First-principles data

## Zn5S4Te (R3m)
PET-MAD-S 1.6 (machine-learned potential) results
K_0: 68 GPa

## HfNiSi₂ (Pmn2₁)
DFT-PBEsol results
K_0: 172 GPa

## Ta₂NbPt (Fm-3m)
SevenNet-0 (machine-learned potential) results
K_0: 214 GPa

## Cd₃MgSeTe₃ (Pmm2)
DFT-PBEsol results
K_0: 42 GPa

## Zr2TiSi6 (C222)
PET-OMat-S (machine-learned potential) results
K_0: 124 GPa

## NaCl-type lanthanum monophosphide
PET-OMAD-S (machine-learned potential) results
K_0: 65 GPa
measured: bulk modulus 67 GPa

## MnNiSi₄ (P4/mmm)
MACE-MPA-0 (machine-learned potential) results
K_0: 161 GPa

## TiMo3CN3 (P3m1)
DFT-PBEsol results
K_0: 353 GPa

## TiLi₂ (P6/mmm)
DFT-HSE06 results
K_0: 38 GPa

## NaSrLaBr₆ (P3)
DFT-PBEsol results
K_0: 34 GPa

## MgSnF₆ (magnesium hexafluorostannate) (Fm-3m)
DFT-PBEsol results
K_0: 79 GPa

## Pd₆Pt₂Ag (Immm)
SevenNet-l3i5 (machine-learned potential) results
K_0: 174 GPa

## MnCo₂Ga₃ (P4/mmm)
DFT-PBEsol results
K_0: 176 GPa

## Au₂HgGeTe₄ (I-42m)
DFT-PBEsol results
K_0: 53 GPa

## Ca₂Al₃ (Fdd2)
PET-OMAD-S (machine-learned potential) results
K_0: 42 GPa

## ordered Zr₀.₅Hf₁.₅Ta (P4/mmm)
SevenNet-0 (machine-learned potential) results
K_0: 109 GPa

## alpha-beryllium monoxide
DFT-r2SCAN results
K_0: 221 GPa
measured: bulk modulus 220 GPa

## Au3VTe4 (P-43m)
PET-MAD-S 1.6 (machine-learned potential) results
K_0: 33 GPa

## MnPt5 (P4/mmm)
MACE-MPA-0 (machine-learned potential) results
remark: not the ground state
K_0: 232 GPa

## CrSnO₄ (P2₁3)
DFT-PBEsol results
K_0: 30 GPa

## W₃Nb (Ama2)
DFT-PBEsol results
K_0: 280 GPa

## InZr₂Ti (P4/mmm)
PET-MAD-S 1.6 (machine-learned potential) results
K_0: 87 GPa

## SrAl₂Te₄ (P4/nbm)
PET-OMAD-S (machine-learned potential) results
K_0: 26 GPa

## La₂O₂Te (lanthanum oxytelluride) (P-3m1)
MACE-MPA-0 (machine-learned potential) results
K_0: 70 GPa